Computed values

## BaCuSn [P63/mmc]
DFT (PBE) results
formation energy from the elements: -0.38 eV atom⁻¹

## Na2Si2S5 [Cmcm]
DFT (r2SCAN) results
formation energy from the elements: -1.07 eV atom⁻¹

## WOsB4 [Pmma]
DFT (PBE) results
mass density: 12.44 g cm⁻³
cohesive energy of the solid: 7.31 eV atom⁻¹
electronic density of states at the Fermi level N(EF): 0.20 per eV per atom

## BaCdSb2 [Imm2]
hybrid DFT (HSE06) results
calculated lowest direct bandgap: 0.49 eV

## Ti6Nb2N [P-3m1]
DFT (r2SCAN) results
formation energy from the elements: -0.41 eV atom⁻¹

## MnCoGe [P-62m]
DFT (r2SCAN) results
calculated Eg: 0.00 eV

## Hf2Rh3Si2 [Pbam]
DFT (PBE) results
mass density: 10.94 g cm⁻³
energy relative to the most stable decomposition products: -33 meV atom⁻¹
cohesive energy of the solid: 6.61 eV atom⁻¹
electronic density of states at the Fermi level N(EF): 0.40 per eV per atom

## NaRhAs [P213]
DFT (r2SCAN) results
V/N: 21.9 A^3/atom

## MgNiFeO4 [C2/m]
r2SCAN+U results
V/N: 10.4 A^3/atom

## Gd3(BO3)S3 [P-1]
DFT (PBE) results
calculated lowest direct bandgap: 1.25 eV

## NaLaSe2 [R-3m]
hybrid DFT (HSE06) results
calculated Eg: 2.87 eV

## PaRhZn [P-6m2]
DFT (r2SCAN) results
formation energy from the elements: -0.50 eV atom⁻¹

## ScNiSi3 [Cmmm]
DFT (PBE) results
mass density: 4.08 g cm⁻³
energy relative to the most stable decomposition products: -30 meV atom⁻¹
cohesive energy of the solid: 5.14 eV atom⁻¹
electronic density of states at the Fermi level N(EF): 0.26 per eV per atom
experiment: ScNiSi3 (Amm2): density 4.09 g/cm³ (measured density)

## Rb3(OH)3·2H2O [Pm]
r2SCAN+rVV10 results
calculated lowest direct bandgap: 4.42 eV

## Ni4BeAl2Si3 [P3m1]
DFT (PBEsol) results
magnetic moment: 0.00 μ_B/atom

## CaIrP [P213]
DFT (r2SCAN) results
formation energy from the elements: -1.13 eV atom⁻¹